At the a dielectric-dependent hybrid with spin–orbit coupling level, the interface of β-Al0.75Ga1.25O3 with β-Al0.5Ga1.5O3, (−201) orientation, at the in-plane lattice constant of β-Al0.5Ga1.5O3 (remark: this method failed a lab check: barrier for holes) shows a valence band lineup (β-Al0.75Ga1.25O3 measured from β-Al0.5Ga1.5O3) of -0.089 eV.

At the a dielectric-dependent hybrid with spin–orbit coupling level, the interface of β-Al0.25In0.25Ga1.5O3 with β-Ga2O3, (010) orientation, at the in-plane lattice constant of β-In0.25Ga1.75O3 (remark: this method failed a lab check: barrier for holes) shows a valence band lineup (β-Al0.25In0.25Ga1.5O3 measured from β-Ga2O3) of -0.013 eV.

At the HSE06 with spin–orbit coupling level, the interface of Mg0.25Zn0.75O with Cd0.0625Zn0.9375O, (0001) orientation, at the in-plane lattice constant of ZnO (remark: this method failed a lab check: barrier for holes) shows a valence band lineup (Mg0.25Zn0.75O measured from Cd0.0625Zn0.9375O) of -0.249 eV.

At the a dielectric-dependent hybrid with spin–orbit coupling level, the interface of β-Al0.5Ga1.5O3 with β-Al0.75In0.5Ga0.75O3, (−201) orientation, at the in-plane lattice constant of β-Ga2O3 (remark: this method failed a lab check: barrier for holes) shows a valence band lineup (β-Al0.5Ga1.5O3 measured from β-Al0.75In0.5Ga0.75O3) of -0.311 eV.

At the HSE06 with spin–orbit coupling level, the interface of Al0.8125Ga0.1875N with In0.0625Ga0.9375N, (0001) orientation, at the in-plane lattice constant of GaN (remark: this method failed a lab check: barrier for holes) shows a valence band lineup (Al0.8125Ga0.1875N measured from In0.0625Ga0.9375N) of -0.508 eV.

According to HSE06 with spin–orbit coupling, In0.6875Ga0.3125P0.9375Sb0.0625/CdS on CdS(110) has a valence band lineup (In0.6875Ga0.3125P0.9375Sb0.0625 measured from CdS) of 1.181 eV, a theoretical band gap of In0.6875Ga0.3125P0.9375Sb0.0625 of 1.173 eV and a theoretical band gap of CdS of 2.109 eV.

At the a dielectric-dependent hybrid with spin–orbit coupling level, the interface of Ba0.5Sr0.5GeO3 with YGaO3, (001) orientation, at the in-plane lattice constant of SrTiO3 shows a valence band lineup (Ba0.5Sr0.5GeO3 measured from YGaO3) of 0.322 eV, a theoretical band gap of Ba0.5Sr0.5GeO3 of 1.416 eV and a theoretical band gap of YGaO3 of 5.972 eV.

According to HSE06 with spin–orbit coupling, the interface of Zn0.9375Mg0.0625Se with Ge, (110) orientation, at the in-plane lattice constant of GaAs has a valence band lineup (Zn0.9375Mg0.0625Se measured from Ge) of -1.613 eV, a theoretical band gap of Zn0.9375Mg0.0625Se of 2.373 eV and a theoretical band gap of Ge of 0.711 eV.

According to a dielectric-dependent hybrid with spin–orbit coupling, the interface of SrZr0.25Sn0.75O3 with Ba0.5Pb0.5ZrO3, (001) orientation, at the in-plane lattice constant of Ba0.5Pb0.5ZrO3 has a valence band lineup (SrZr0.25Sn0.75O3 measured from Ba0.5Pb0.5ZrO3) of -0.979 eV, a theoretical band gap of SrZr0.25Sn0.75O3 of 4.928 eV and a theoretical band gap of Ba0.5Pb0.5ZrO3 of 4.388 eV.

At the HSE06 with spin–orbit coupling level, In0.3125Ga0.6875As0.3125Sb0.6875/Al0.1875Ga0.8125As0.0625Sb0.9375 on AlSb(001) shows a valence band lineup (In0.3125Ga0.6875As0.3125Sb0.6875 measured from Al0.1875Ga0.8125As0.0625Sb0.9375) of -0.004 eV and a theoretical band gap of Al0.1875Ga0.8125As0.0625Sb0.9375 of 0.623 eV.

According to HSE06 with spin–orbit coupling, the interface of Zn0.375Cd0.625S with In0.5Ga0.5P, (110) orientation, at the in-plane lattice constant of Ge has a valence band lineup (Zn0.375Cd0.625S measured from In0.5Ga0.5P) of -0.984 eV, a theoretical band gap of Zn0.375Cd0.625S of 2.442 eV and a theoretical band gap of In0.5Ga0.5P of 1.944 eV.

According to HSE06 with spin–orbit coupling, In0.0625Al0.125Ga0.8125N/In0.125Al0.5Ga0.375N on GaN(0001) (remark: this method failed a lab check: barrier for holes) has a valence band lineup (In0.0625Al0.125Ga0.8125N measured from In0.125Al0.5Ga0.375N) of 0.128 eV.

According to HSE06 with spin–orbit coupling, the interface of In0.8125Ga0.1875Sb with CdS0.125Te0.875, (110) orientation, at the in-plane lattice constant of InSb (remark: a layer has next to no gap) has a valence band lineup (In0.8125Ga0.1875Sb measured from CdS0.125Te0.875) of 0.776 eV, a theoretical band gap of In0.8125Ga0.1875Sb of -0.073 eV and a theoretical band gap of CdS0.125Te0.875 of 1.059 eV.

At the a dielectric-dependent hybrid with spin–orbit coupling level, β-AlIn0.25Ga0.75O3/β-Al0.25Ga1.75O3 on β-Ga2O3(010) (remark: this method failed a lab check: barrier for holes) shows a valence band lineup (β-AlIn0.25Ga0.75O3 measured from β-Al0.25Ga1.75O3) of -0.132 eV.

At the a dielectric-dependent hybrid with spin–orbit coupling level, the interface of SrZrO3 with Ba0.5Sr0.5Zr0.5Sn0.5O3, (001) orientation, at the in-plane lattice constant of SrZrO3 shows a valence band lineup (SrZrO3 measured from Ba0.5Sr0.5Zr0.5Sn0.5O3) of 0.062 eV, a theoretical band gap of SrZrO3 of 5.925 eV and a theoretical band gap of Ba0.5Sr0.5Zr0.5Sn0.5O3 of 6.611 eV.

According to a dielectric-dependent hybrid with spin–orbit coupling, the interface of PbZrO3 with LaScO3, (001) orientation, at the in-plane lattice constant of SrSnO3 has a valence band lineup (PbZrO3 measured from LaScO3) of 0.845 eV, a theoretical band gap of PbZrO3 of 3.392 eV and a theoretical band gap of LaScO3 of 6.173 eV.

According to a dielectric-dependent hybrid with spin–orbit coupling, SrHfO3/KTaO3 on KTaO3(001) has a valence band lineup (SrHfO3 measured from KTaO3) of -0.172 eV, a theoretical band gap of SrHfO3 of 6.313 eV and a theoretical band gap of KTaO3 of 3.775 eV.

At the HSE06 with spin–orbit coupling level, the interface of Zn0.5625Mg0.4375S0.3125Se0.6875 with AlP0.6875Sb0.3125, (110) orientation, at the in-plane lattice constant of AlP0.6875Sb0.3125 shows a valence band lineup (Zn0.5625Mg0.4375S0.3125Se0.6875 measured from AlP0.6875Sb0.3125) of -1.376 eV, a theoretical band gap of Zn0.5625Mg0.4375S0.3125Se0.6875 of 2.971 eV and a theoretical band gap of AlP0.6875Sb0.3125 of 1.468 eV.

At the a dielectric-dependent hybrid with spin–orbit coupling level, the interface of PbSn0.75Ti0.25O3 with LaInO3, (001) orientation, at the in-plane lattice constant of PbSn0.75Ti0.25O3 shows a valence band lineup (PbSn0.75Ti0.25O3 measured from LaInO3) of 0.304 eV, a theoretical band gap of PbSn0.75Ti0.25O3 of 3.455 eV and a theoretical band gap of LaInO3 of 4.898 eV.

According to a dielectric-dependent hybrid with spin–orbit coupling, the interface of β-Al0.5Ga1.5O3 with β-Al1.5In0.25Ga0.25O3, (−201) orientation, at the in-plane lattice constant of β-Ga2O3 (remark: this method failed a lab check: barrier for holes) has a valence band lineup (β-Al0.5Ga1.5O3 measured from β-Al1.5In0.25Ga0.25O3) of 0.160 eV.

At the HSE06 with spin–orbit coupling level, the interface of Al0.8125Ga0.1875As0.3125P0.6875 with Hg0.25Zn0.25Cd0.5S, (110) orientation, at the in-plane lattice constant of Ge shows a valence band lineup (Al0.8125Ga0.1875As0.3125P0.6875 measured from Hg0.25Zn0.25Cd0.5S) of 0.605 eV, a theoretical band gap of Al0.8125Ga0.1875As0.3125P0.6875 of 1.985 eV and a theoretical band gap of Hg0.25Zn0.25Cd0.5S of 1.788 eV.

According to a dielectric-dependent hybrid with spin–orbit coupling, the interface of K0.5Ag0.5TaO3 with K0.5Na0.5TaO3, (001) orientation, at the in-plane lattice constant of KTaO3 has a valence band lineup (K0.5Ag0.5TaO3 measured from K0.5Na0.5TaO3) of 0.251 eV, a theoretical band gap of K0.5Ag0.5TaO3 of 3.576 eV and a theoretical band gap of K0.5Na0.5TaO3 of 3.856 eV.

At the a dielectric-dependent hybrid with spin–orbit coupling level, PbHfO3/BaTiO3 on PbHfO3(001) shows a valence band lineup (PbHfO3 measured from BaTiO3) of 0.448 eV, a theoretical band gap of PbHfO3 of 3.484 eV and a theoretical band gap of BaTiO3 of 3.007 eV.

At the HSE06 with spin–orbit coupling level, the interface of GaSb with CdS0.0625Se0.9375, (110) orientation, at the in-plane lattice constant of GaSb shows a valence band lineup (GaSb measured from CdS0.0625Se0.9375) of 1.503 eV, a theoretical band gap of GaSb of 0.593 eV and a theoretical band gap of CdS0.0625Se0.9375 of 1.408 eV.

At the HSE06 with spin–orbit coupling level, the interface of Al0.625Ga0.375N with In0.0625Al0.9375N, (0001) orientation, at the in-plane lattice constant of AlN (remark: this method failed a lab check: barrier for holes) shows a valence band lineup (Al0.625Ga0.375N measured from In0.0625Al0.9375N) of 0.108 eV.

At the a dielectric-dependent hybrid with spin–orbit coupling level, the interface of β-In0.25Ga1.75O3 with β-In0.5Ga1.5O3, (010) orientation, at the in-plane lattice constant of β-In0.5Ga1.5O3 (remark: this method failed a lab check: barrier for holes) shows a valence band lineup (β-In0.25Ga1.75O3 measured from β-In0.5Ga1.5O3) of -0.016 eV.

According to a dielectric-dependent hybrid with spin–orbit coupling, BiScO3/SrHf0.5Sn0.5O3 on Ba0.5Pb0.5SnO3(001) has a valence band lineup (BiScO3 measured from SrHf0.5Sn0.5O3) of 1.271 eV, a theoretical band gap of BiScO3 of 3.432 eV and a theoretical band gap of SrHf0.5Sn0.5O3 of 6.609 eV.

According to HSE06 with spin–orbit coupling, the interface of In0.25Ga0.75As with Ge, (110) orientation, at the in-plane lattice constant of Ge has a valence band lineup (In0.25Ga0.75As measured from Ge) of -0.430 eV, a theoretical band gap of In0.25Ga0.75As of 0.977 eV and a theoretical band gap of Ge of 0.716 eV.

According to a dielectric-dependent hybrid with spin–orbit coupling, Ba0.5Pb0.5Hf0.75Ge0.25O3/CaHf0.75Sn0.25O3 on KTa0.75Nb0.25O3(001) has a valence band lineup (Ba0.5Pb0.5Hf0.75Ge0.25O3 measured from CaHf0.75Sn0.25O3) of 0.907 eV, a theoretical band gap of Ba0.5Pb0.5Hf0.75Ge0.25O3 of 4.139 eV and a theoretical band gap of CaHf0.75Sn0.25O3 of 6.619 eV.

According to a dielectric-dependent hybrid with spin–orbit coupling, the interface of KNbO3 with LaScO3, (001) orientation, at the in-plane lattice constant of SrZr0.5Sn0.5O3 has a valence band lineup (KNbO3 measured from LaScO3) of 0.347 eV, a theoretical band gap of KNbO3 of 2.738 eV and a theoretical band gap of LaScO3 of 6.143 eV.

At the a dielectric-dependent hybrid with spin–orbit coupling level, the interface of β-Al0.25In0.25Ga1.5O3 with β-Al1.25Ga0.75O3, (010) orientation, at the in-plane lattice constant of β-Al0.25Ga1.75O3 (remark: this method failed a lab check: barrier for holes) shows a valence band lineup (β-Al0.25In0.25Ga1.5O3 measured from β-Al1.25Ga0.75O3) of 0.071 eV.

At the a dielectric-dependent hybrid with spin–orbit coupling level, the interface of PbSnO3 with K0.5Ag0.5Ta0.75Nb0.25O3, (001) orientation, at the in-plane lattice constant of PbSnO3 shows a valence band lineup (PbSnO3 measured from K0.5Ag0.5Ta0.75Nb0.25O3) of 0.297 eV, a theoretical band gap of PbSnO3 of 3.003 eV and a theoretical band gap of K0.5Ag0.5Ta0.75Nb0.25O3 of 3.153 eV.